First-principles data

Q: What does EAM (force field) give for Al3NiCo2 (P4/mmm, No. 123)?
A: The volume per atom is 13.1 Å^3/atom.

Q: What does HSE06+BSE give for AlB2N3 (I-4m2, No. 119)?
A: The binding energy of the first direct exciton is 0.384 eV, the lowest bright exciton energy is 4.571 eV and the refractive index at 589 nm including excitonic effects is 2.220.

Task: estimate the r2SCAN+D3(BJ) result for Bi3SbS4Br4 (P1, No. 1).
Answer: mean interatomic distance between bismuth and its 5 nearest neighbouring atoms 2.827 Å

Task: estimate the evGW@r2SCAN result for half-Heusler SnPdZr (-1% equibiaxial strain in (111)).
Answer: calculated minimum direct band gap 1.671 eV